Computed values

The (010) surface of Sn5In (space group No. 65) (14.4 Å film) was studied in BEEF-vdW, where its calculated band gap equals 0.0 eV.
Pb2ZnSnTe4 (space group P4/mmm) was studied in HSE06, where its calculated band gap equals 0.0 eV.
The (100) surface of Sn2Nb2ZrHf (space group No. 107) (8.0 Å film) was studied in BLYP, where its calculated band gap equals 0.0 eV.
Within HSE06, the (11-20) surface of PtSbSe (space group No. 156) (7.8 Å film) is found to have a calculated band gap of 0.0 eV.
Within HISS, the (110) surface of RhTi2 (space group No. 139) (10.7 Å film) is found to have a calculated band gap of 0.0 eV. Experiment gives bulk RhTi2 (phase not stated) a band gap of 0 eV (a metal, no gap).
Within HSE06, the (11-20) surface of AlNiPdHf (space group No. 187) (8.3 Å film) is found to have a calculated band gap of 0.0 eV.
Within r²SCAN, the (010) surface of In2GaAl2As5 (space group Imm2) (8.3 Å film) is found to have a calculated band gap of 1.3 eV.
CuZrLa (space group No. 63) was studied in PBEsol, where its calculated band gap equals 0.0 eV.
MoTi2Sb (space group No. 123) was studied in HISS, where its calculated band gap equals 0.0 eV.
An isolated sheet of H3OBr (space group No. 160) (3 layers) was studied in HSE06+D3, where its calculated band gap equals 5.2 eV.
Within optB88-vdW, Rh6IrFe2 (space group No. 12) is found to have a calculated band gap of 0.0 eV.
Within HSE06, L12 Fe3Pt (space group Pm-3m) is found to have a calculated band gap of 0.0 eV.